Computed values

When LuNbC2 (R-3m, rhombohedral) is calculated with r2SCAN, the atomic volume is 13 Å3/atom.
When Li2PbMgO4 (I-4m2, tetragonal) is calculated with r2SCAN, the E_f is -1.9 eV/atom.
We ran r2SCAN on the fluorite-type PtSn2(331) surface (Fm-3m, cubic) and found that its WF is 4.4 eV.
We ran r2SCAN on the ordered HgSn0.5Si0.5P2(123) surface (I-4, tetragonal) and found that its surface energy per unit area is 0.7 J/m².
When chalcopyrite CuAlS2 (I-42d) (temperature: 300, mass of: S, mass: 5.8) is calculated with Boltzmann equation in r2SCAN, with S's mass set to 5.8, the directionally averaged κL at 300 K from the r2SCAN phonon BTE with one element's mass altered is 10.90 W m⁻¹ K⁻¹, the phonon thermal conductivity κph in the highest-κ direction at 300 K, from the Boltzmann equation with r2SCAN and a modified mass for one element is 11.30 W m⁻¹ K⁻¹, the κ_lat along the lowest-conductivity axis (T = 300 K, BTE, r²SCAN, mass of one atomic species changed) is 10.70 W m⁻¹ K⁻¹, the r2SCAN-BTE phonon thermal conductivity anisotropy factor (highest/lowest direction) at 300 K after changing the atomic mass of one element is 1.06, the direction-averaged κL at 300 K without isotope scattering (r2SCAN phonon BTE, modified atomic mass for one element) is 11.00 W m⁻¹ K⁻¹ and the mean relative phonon linewidth at 300 K (BTE, r2SCAN, one element's mass changed) is 1.29 %.
When 211 MAX phase Ti2AlC is calculated with r2SCAN, the E_f is -0.8 eV/atom.
We ran r2SCAN+rVV10 on SrLaGa3 (Cmcm, orthorhombic) and found that its E_f is -0.7 eV/atom.
We ran r2SCAN on ordered Ag2Te0.5Se2.5 (P1, triclinic) and found that its modulus of elasticity in shear is 7 GPa and its Young's modulus E is 20 GPa.